First-principles data

Within RPBE on rescaled rev-vdW-DF2 geometries, outdiffusion of nitrogen at the NiAl(100) surface with Al termination (1.5 N atoms/nm², from the most stable subsurface site within 2.15 Å of the surface to the most stable surface site) (remark: not checked against measurements) is found to have a ZPE-uncorrected overall barrier of 0.25 eV.
upward diffusion of subsurface hydrogen at the Al/Ru-terminated (110) facet of RuAl (1.3 H atoms/nm², from the most stable subsurface site within 2.15 Å of the surface to the most stable surface site) was studied in BEEF-vdW on rescaled rev-vdW-DF2 geometries (remark: not checked against measurements), where its ZPE-uncorrected overall barrier equals 0.00 eV.